First-principles data

Crystal & Space group & Functional & Cell parameter a [Å] & Cell parameter along the c axis [Å] & Crystallographic density D$_x$ [g/cm3] & Mean nearest-neighbor separation [Å] & Closest atom–atom distance [Å] \\
\hline
LaScTiIr$_2$ & I$\bar{4}$m2 & r2SCAN meta-GGA & 4.292 & 11.39 & 9.752 & 2.761 & 2.622 \\